Computed values

According to r2SCAN+rVV10, a T-phase (P42/nmc) HfO2 (101) film with 5 layers of metal ions and vacuum on both sides (indexed on a 3.6 × 3.6 × 5.2 Å cell, with 4 × (O replaced by 2 F) on each face per 45 Å² cell) (remark: not checked against measurements; it may have no barrier to the lower form; only metastable) has a mean cation–fluorine bond length for 1-fold coordinated surface fluorine of 1.88 Å, an average partial charge (Bader) on surface F attached to 1 cation of -0.65 e, an average bond length of 2-fold coordinated surface F of 2.12 Å, a ⟨q_Bader⟩ of surface F_2c of -0.73 e, an average bond length of 3-fold coordinated surface F of 2.24 Å and a ⟨q_Bader⟩ of surface F_3c of -0.78 e.

According to r2SCAN+rVV10, an isolated AlN(10-10) slab of 6 cation planes built from the P6_3mc wurtzite phase (2×1 cell, with 3 HF taken up on each face per 31 Å² cell) (remark: not checked against measurements) has a mean cation–fluorine bond length for 1-fold coordinated surface fluorine of 1.67 Å, an average partial charge (Bader) on surface F attached to 1 cation of -0.86 e, an average net Bader charge of surface FH not coordinated to any cation of -0.01 e, an average bond length of 4-fold coordinated surface N of 1.88 Å, a ⟨q_Bader⟩ of surface N_4c of -2.41 e and a mean metal–ligand bond length of surface NH species attached to 3 metal centres of 1.88 Å.

At the r2SCAN+rVV10 level, a free-standing (11-20) film of 10 cation layers cut from wurtzite (P63mc) GaN (with 3 HF taken up on each face per 29 Å² cell) (remark: not checked against measurements; some molecules are loosely bound and turn easily; sensitive to the arrangement of H) shows a mean bond length of F bound to 1 cation (at the face with the higher vacuum level) of 1.81 Å, a mean Bader charge of F bound to 1 cation (at the face with the higher vacuum level) of -0.75 e, a mean Bader charge of FH bound to no cations (at the face with the higher vacuum level) of -0.02 e, an average bond length of 3-fold cation-coordinated NH at the termination with the higher vacuum level of 1.94 Å and a mean Bader charge on NH coordinated to 3 cations on the higher-vacuum-level side of -1.03 e.

According to r2SCAN+rVV10, an M-phase (P21/c) ZrO2 (-101) film with 8 layers of metal ions and vacuum on both sides (with 3 HF taken up on each face per 35 Å² cell) (remark: not checked against measurements) has a mean cation–fluorine bond length for 1-fold coordinated surface fluorine of 1.99 Å, an average partial charge (Bader) on surface F attached to 1 cation of -0.74 e, an average bond length of 2-fold coordinated surface F of 2.13 Å, a ⟨q_Bader⟩ of surface F_2c of -0.76 e, an average bond length of 3-fold coordinated surface O of 2.10 Å and a ⟨q_Bader⟩ of surface O_3c of -1.30 e.

According to r2SCAN+rVV10, a vacuum-separated Hf0.5Zr0.5O2 (111) slab containing 3 cation planes and constructed from the non-centrosymmetric orthorhombic structure (space group Pca2_1) (polar axis c, Hf and Zr in alternate planes, with 1 × (F⁻ added on the positive face and O replaced by F on the negative face) per 45 Å² cell) (remark: not checked against measurements) has a mean bond length of F bound to 1 cation (at the polarization's positive face) of 1.96 Å, a mean Bader charge of F bound to 1 cation (at the polarization's positive face) of -0.74 e, an avg. O bond length (O CN = 2, positive polar face) of 2.00 Å, a ⟨q_Bader⟩ of O_2c at the positive polar surface of -1.24 e, an avg. O bond length (O CN = 3, positive polar face) of 2.17 Å and a ⟨q_Bader⟩ of O_3c at the positive polar surface of -1.33 e.

According to r2SCAN+rVV10, C2/m β-Ga2O3 as a free-standing (010) film of 10 cation layers (indexed on a 12.2 × 3.0 × 5.8 Å cell, with 2 × (O replaced by 2 F) on each face per 69 Å² cell) (remark: not checked against measurements) has a mean bond length of F bound to 1 cation (at the face with the higher vacuum level) of 1.78 Å, a mean Bader charge of F bound to 1 cation (at the face with the higher vacuum level) of -0.72 e, a mean bond distance from F to its 2 nearest-neighbor cations at the surface where the vacuum level is higher of 1.97 Å, a ⟨q_Bader⟩ of F bound to 2 cations at the higher-E_vac surface of -0.75 e, a mean bond distance from O to its 2 nearest-neighbor cations at the surface where the vacuum level is higher of 1.80 Å and a ⟨q_Bader⟩ of O bound to 2 cations at the higher-E_vac surface of -1.20 e.